First-principles data

| Compound | Symmetry | Case | Theory | Remark | Result |
|---|---|---|---|---|---|
| aqueous 1:1 reaction of [Co(H2O)6]³⁺ with the SO4²⁻ anion yielding [Co(SO4)(H2O)5]⁺ plus H2O | - | ligand, in any protonation state: sulfate | ωB97M-V/C-PCM//B3LYP-D4 with no outer waters | the same calculation in ωB97M-V/SMD missed its lab check | log10 of the stability constant at 25 °C 33.9 |
| gaseous RuBr(CO)2 | - | name: bromodicarbonylruthenium | ωB97M-V//ωB97X-D3(BJ) | - | Ru 4d component of the MO hosting the attached electron after geometry relaxation of the anion 78 %; Ru 5s component of the MO hosting the attached electron after geometry relaxation of the anion 18 %; r.m.s. radius of the attached electron's orbital in the geometry-optimised anion 1.4 Å |
| CrB-type VB | Cmcm | structure optimized with r2SCAN, axes chosen so that b > a > c | r2SCAN + Boltzmann transport with a constant mean free path | not checked against measurements | orbital contribution to the transverse MR ratio (3-axis avg., B·λ = 100 T·nm) 1.4 %; orbital contribution to the transverse MR ratio (3-axis avg., B·λ = 1000 T·nm) 47 %; orbital Δρ/ρ (B ∥ I, three-axis average, Bℓ = 100 T nm) 0.96 %; orbital Δρ/ρ (B ∥ I, three-axis average, Bℓ = 1000 T nm) 30 % |
| the second intermediate in the aqueous cleavage of the Zr-O bond of Zr(OH)3-OZr(OH)3 (a cluster model of ZrO2) by HF2⁻ | - | 3 further explicit waters, etchant at 1 mol/L, a path on which the metal first binds the new group; at this point: with the bond whole and a new group other than water on the metal | B3LYP-D4/C-PCM | - | zirconium–oxygen separation along the bond to the leaving group 2.025 Å |
| the gas-phase dissociative ionization e⁻ + ICN → CI⁺ + N + 2 e⁻ | - | parent molecule: cyanogen iodide | ωB97M-V//ωB97X-D3(BJ) | unsure, as CCSD(T) disagrees | thermochemical threshold E_th(0 K) 16.94 eV |
| OH-terminated a-SiO2, 4.1 OH/nm² | - | etch step (*O)3SiF + HCl(g) → (*O)2SiClF + *OH (HCl breaking the Si-O back bond), 1.45 nm² cell, Si site starting with one 1.58 Å bond to F and 1.60, 1.61 and 1.63 Å bonds to O | transition-state theory on rev-vdW-DF2//r2SCAN+rVV10 | r2SCAN+rVV10 missed its lab check on barriers; one patch of a glass that a learned potential made; one site of one small amorphous model; the reference surface relaxed to a lower form; the surface is metastable, as it has a lower form | lg(r/s⁻¹) per free surface site at 25 °C, starting from the gas at a pressure of 1 Torr -15.3; lg(r/s⁻¹) per free surface site at 250 °C, starting from the gas at a pressure of 1 Torr -7.8; lg(r/s⁻¹) per free surface site at 600 °C, starting from the gas at a pressure of 1 Torr -3.7; log10 of the rate coefficient in s⁻¹ for crossing the activation barrier from the adsorbed state, 25 °C -9.6; log10 of the rate coefficient in s⁻¹ for crossing the activation barrier from the adsorbed state, 250 °C -0.3; log10 of the rate coefficient in s⁻¹ for crossing the activation barrier from the adsorbed state, 600 °C 4.6 |
| hydroxylated m-ZrO2(-111) slab with 4.5 bridge-bonded OH per nm² of surface | - | C atom (in C3H9Si; bonded to 3 H and Si; one of 3 alike) of reacted SiMe3Cl (split into C3H9Si (on O) and Cl (on Zr)), coverage 0.75 × 10¹⁴ cm⁻² | HSE06 ΔSCF on r2SCAN+rVV10 geometries | not checked against measurements; other products may be lower | C 1s core-electron binding energy shift (ΔCEBE) from the C site with 3 H and one Si as bonded neighbours in an isolated SiMe3Cl molecule -1.01 eV |
| ALD surface step HCOOH* + O* → HCOO* + OH* on Ru(0001) with 11.8 nm⁻² of preadsorbed O | - | lateral cell area: 1.02 nm² | harmonic transition-state theory on RPBE//rev-vdW-DF2 | - | 200 °C forward rate constant per site at unit coverages, log10(k/s⁻¹) 4.5; 300 °C forward rate constant per site at unit coverages, log10(k/s⁻¹) 5.8; 400 °C forward rate constant per site at unit coverages, log10(k/s⁻¹) 6.7; log10 k_b (s⁻¹ per site, unit coverages) at 300 °C 7.6 |
| S substituting for Al at the Σ7 (321)[-111] symmetric tilt grain boundary in CsCl-type RuAl | - | 1.0 solute atoms per nm² | PBEsol + Landauer transport | the same calculation in r2SCAN missed its lab check on pure metals' clean boundaries; may not be converged | solute-induced increase in specific grain boundary resistance -0.070 fΩ m²; area-normalized resistance 1.00 fΩ m²; mean electron reflectance 57.8 %; Landauer conductance per unit area 0.5773 ×10¹⁵ S/m² |
| bare silicon (001) surface with a 2×1 reconstruction | - | band of the wag of SiH2 bonded to Si (mixed with the wag of H bonded to two Si; one mode per cell) at the reacting site after the step Si2H6(g) → Si2H5* + H* (at the two atoms of one dimer (bare Si and bare Si)), A_cell = 2.4 nm² | rev-vdW-DF2 | the product may have lower forms | harmonic vibrational wavenumber ν̃ 788 cm-1 |
| otherwise H-covered 4H-SiC(0001) with bilayer steps | - | reaction SiH4(g) → SiH3* + H* (dissociative adsorption; SiH3 goes to the C atom and H to the Si atom) at an atom of a step's edge and the lower terrace's nearest (bare C and bare Si), 2.62 nm² cell | HSE06-D3(BJ)//r2SCAN+rVV10 | not checked against measurements | pre-reaction adsorption energy, negative when bound -0.33 eV; reaction energy from separated reactants to product -3.68 eV |
| first transition state in the aqueous cleavage of the Si-C bond of Si(OH)3-CH3 (a cluster model of a low-k organosilicate) by two HF | - | 3 further explicit waters, etchant at 1 mol/L, its parts already together, associative path; at this point: Si-F forms | ωB97M-V/SMD//B3LYP-D4 | - | Si–C(leaving group) Wiberg bond index 0.81; IAO charge on the central Si atom 1.82 e; leaving-carbon IAO charge -0.93 e; Wiberg index of the developing Si···F bond 0.21 |
| clean (111) surface of rhodium | - | surface Rh atom (bonded to H and 9 Rh; level with the adsorbate-free surface's top heavy atom; one of 3 alike) beside the adsorbed product of the step OH* → O* + H* (earlier: OH is adsorbed alone), coverage 1.01 × 10¹⁴ cm⁻² | r2SCAN+rVV10 | the product may have lower forms | Rh–H bond length 1.85 Å; shortest Rh–Rh bond length 2.61 Å; d_max(Rh–Rh) 2.74 Å |
| polar orthorhombic (Pca21) ZrO2 with 6.25% Ge on the cation sites, the dopants filling adjacent cation planes in turn, normal to the b axis | - | stress-free Zr30Ge2O64 supercell, uniform polarization switching through the Pbcm phase, oxygen passing through the cation planes | LDA | the same calculation in r2SCAN+rVV10 missed its lab check; real films switch at far lower fields | intrinsic E_c from the steepest slope of the path (forward) 16.9 MV/cm; intrinsic coercive field for backward switching, from the steepest slope of the energy path 16.7 MV/cm |
| α-Al2O3 | R-3c | interstitial H next to interstitial O, charge +1, C1 symmetry, local vibrational mode: the highest of 4, mainly a stretch of O-H | HSE06 at r2SCAN's lattice | rough, as the stretch pulls hard on its neighbours | harmonic mode frequency ω (80-site supercell, Brillouin zone sampled at one point) 2312 cm-1 |
| reaction of the WO3 model cluster WO2(OH)-OWO2OH with HF2⁻ and NH4⁺ in water that breaks the W–O bond | - | extra explicit H2O: 3, etchant: 1 mol/L, preassociated, pathway: metal binds incoming ligand first | r2SCAN-D4/SMD//B3LYP-D4 | this method missed its lab check; the metal has fewer neighbors than in many solids, so may react far more easily than its film; the metal may hold too few waters; ωB97M-V's barriers on metals are below measured ones; forms with a further bridge, which can be much lower, were left out | ΔG‡(25 °C, largest rise from reactants or any earlier minimum) 48.5 kJ/mol; log10(k_Eyring/s⁻¹) per bond at 25 °C with 1 mol/L pre-associated etchant 4.3 |
| HfO2:Sr (Pca2₁, 3.12% cation-site substitution, 1.56% of O sites vacant for charge balance) | - | (111)-oriented film at +2% epitaxial strain, biaxial, one Hf31SrO63 special quasirandom structure, uniform switching in which polar layers become spacers and vice versa | r2SCAN+rVV10 | not checked against measurements; another path to the same state is lower | polarisation switching barrier 68.6 meV per formula unit |
| process e⁻ + CH3OO → O2⁻ + CH3 (DEA, gas phase) | - | parent molecule: methylperoxyl radical | CCSD(T)//ωB97X-D3(BJ) | not checked against measurements | thermochemical threshold E_th(0 K) 0.90 eV |
| adsorbed CH3CHCH on Hf/N-terminated HfN(100) | - | - | rev-vdW-DF2 | the program warned about an electronic state | q_ads (Bader) -0.68 e; work function change upon adsorption at one adsorbate per 1.03 nm² 0.19 eV; ω_max of the adsorbate (harmonic) 3002 cm-1 |
| RuSi | Pm-3m | free-standing 0.44 nm thick (100) film, 3 atomic layers, both faces Si-terminated, 300 K, current along [010] | PBEsol + non-self-consistent spin-orbit coupling on rescaled r2SCAN geometries | not checked against measurements | Sharvin conductance per unit width with E_F shifted by -0.2 eV 4.69 G₀/nm; Sharvin conductance per unit width with E_F shifted by -0.1 eV 4.84 G₀/nm; Sharvin conductance per unit width with E_F shifted by +0.1 eV 5.38 G₀/nm; Sharvin conductance per unit width with E_F shifted by +0.2 eV 5.81 G₀/nm |
| bare copper(111) | - | reaction Hf(NMe2)4 → Hf(NMe2)3* + NMe2* (Hf(NMe2)4 = tetrakis(dimethylamido)hafnium) at a full inhibitor layer of hexanethiol (bound by HexSH → C6H13S* + ½ H2; 6.1 per nm²), 1.48 nm² slab cell, gas phase at 10 Pa | transition-state theory on r2SCAN+rVV10 | not checked against measurements; a surface atom is drawn up, over an unknown barrier; from a constrained structure, not a true saddle; its electronic state is in doubt; with estimated vibrations | log10 of the forward prefactor in s⁻¹ at 250 °C, with the adsorbed state as the initial state 9.9; log10 k_fwd (k_fwd in s⁻¹, adsorbed reactant) at 250 °C -29.3 |
| Al- and Nb-codoped o-HfO2 (Pca2₁), Al at 3.12% and Nb at 3.12% of the cation sublattice | - | at zero stress, single quasirandom Hf30AlNbO64 supercell without domain walls, tensor axes: 1 long axis, 3 along P (P = 0 in fluorite) | HSE06 | not checked against measurements | elastic tensor component C11 339 GPa; elastic tensor component C22 412 GPa; elastic tensor component C33 411 GPa; elastic tensor component C23 130 GPa; elastic tensor component C13 93 GPa; elastic tensor component C12 127 GPa |
| amorphous HfO2 layer between (111)-oriented TiN electrodes with an additional 5.2 oxygen atoms per square nanometre | - | N atom (bonded to 6 Ti at 2.03 to 2.14 Å; 1.1 Å into the electrode from the electrode's outer plane) in a stack | r²SCAN | one small model of the interface; the stack has a lower, rebuilt form | net atomic charge of N from Bader analysis of the ground state -1.89 e |
| periodic bulk crystal of GaF3 | R-3c | etch reaction GaF3(s) + 3 CH4(g) → Ga(CH3)3(g) + 3 HF(g) | ωB97M-V//r2SCAN+rVV10 | only r2SCAN+rVV10 has a lab check's verdict | net reaction energy per atom removed 5.56 eV |